Calculated properties

Q: What does r²SCAN+rVV10 give for orthorhombic PtBi2(100) surface (space group Pbca, #61) (Bi termination above Bi and 2 Pt)?
A: The tensile surface stress averaged over directions is -0.5 N/m.